Compound, Symmetry, System, Functional, Remark, Substitution energy E_sub [eV]
Ru-Cu-Al compound RuCuAl₄, "R3̄m, no. 166", "Si dopant on an Al site (4-fold site), 1 of 16 replaced", SevenNet-0 (machine-learned potential), -, 0.18
ZrCl₄ (zirconium chloride), "P1̄, no. 2", "Se dopant on a Cl site (1-fold site), 1 of 24 replaced", MACE-MPA-0+D3(BJ) (machine-learned potential), -, 2.57
TiAl₃C₃ (titanium aluminum carbide), "P6₃/mmc, no. 194", "P dopant on a C site (3-fold site), 1 of 18 replaced", PET-MAD-S 1.6 (machine-learned potential), -, 0.11
Hf₃Zr₄N₇ (hafnium zirconium nitride), "P1̄, no. 2", "O dopant on a N site (next to 6 Zr), 1 of 14 replaced", DFT (PBE), -, -1.38
YIn3N4, Pm-3m, "O substituting for N (next to 4 In and 2 Y), 1 in 16", r2SCAN meta-GGA, doubtful: it includes the strain energy of another functional's geometry, -3.04
Pd-Cd compound PdCd₃, "Pm3̄m, no. 221", "Co dopant on a Pd site, 1 of 8 replaced", DFT (PBE), doubtful: it includes the strain energy of another functional's geometry, 1.94
Sc5InN6, P-3m1, "Si substituting for N (site 3 of 3), 1 in 18", SevenNet-l3i5 (machine-learned potential), -, 4.92
CuPt-ordered InAlP2, R3m, "Mg substituting for In, 1 in 7", PET-OMat-S (machine-learned potential), -, -0.09
ZrTe2, P-3m1, "Br substituting for Te, under -0.75% of biaxial strain in the (0001) plane, 1 in 18", PET-MAD-S 1.6 (machine-learned potential), doubtful: it includes the strain energy of another functional's geometry, -1.19
HfSiO4, F-43m, "Ag substituting for Si, 1 in 4", DFT (PBEsol), -, 12.29
CdHgZn2S4, P3m1, "Mn substituting for Zn (site 2 of 2), 1 in 8", r²SCAN+rVV10, doubtful: it includes the strain energy of another functional's geometry, -0.33
LaAgAl3, I4mm, "Sn substituting for Al (5-fold site), 1 in 27", r2SCAN meta-GGA, doubtful, 0.08
Nb₂W₂Se₅Te₃, "P3m1, no. 156", "I dopant on a Te site (site 1 of 3), 1 of 9 replaced", PET-OMat-S (machine-learned potential), doubtful: it includes the strain energy of another functional's geometry, 0.98
Li₂TaNbO₆ (lithium tantalum niobium oxide), "R3̄, no. 148", "Zr dopant on a Ta site, 1 of 4 replaced", DFT (PBE), -, 1.44
GaAlAs2, Cm, "Si substituting for Ga (site 2 of 2), 1 in 9", revPBE, doubtful: it includes the strain energy of another functional's geometry, 1.57
TaWS4, P-6m2, "Nb substituting for W, 1 in 4", optB88-vdW, -, -0.81
Li₅NCl₂, "R3̄m, no. 166", "O dopant on a N site, 1 of 4 replaced", MACE-MPA-0 (machine-learned potential), -, -3.59
WIr3O8, Immm, "Al substituting for Ir (site 1 of 2), 1 in 6", DFT-LDA, doubtful: it includes the strain energy of another functional's geometry, -5.85
Mo₂SSe₂Te, "P3m1, no. 156", "P dopant on a Se site (site 1 of 2), 1 of 8 replaced", PET-OMat-S (machine-learned potential), doubtful: it includes the strain energy of another functional's geometry, 1.07
Ni2GeSi, P21/m, "In substituting for Si, 1 in 8", PET-OMat-S (machine-learned potential), -, 1.10
Zr₃C₂N, "P3̄1m, no. 162", "S dopant on a C site (site 1 of 3), 1 of 12 replaced", vdW-DF-C09, doubtful: it includes the strain energy of another functional's geometry, -1.35
ordered W₀.₅Mo₀.₅S₂, "P6̄m2, no. 187", "Fe dopant on a Mo site, +2% biaxial strain in the (0001) plane, 1/4 doping", PET-OMat-S+D3(BJ) (machine-learned potential), -, 2.50
AgNaBr₂ (silver sodium bromide), "R3̄m, no. 166", "S dopant on a Br site, 1 of 14 replaced", PW91, doubtful: it includes the strain energy of another functional's geometry, 2.01
Cd₆SSe₅, "Cm, no. 8", "Te dopant on a Se site (site 4 of 5), 1 of 15 replaced", PET-OMAD-S (machine-learned potential), -, 0.48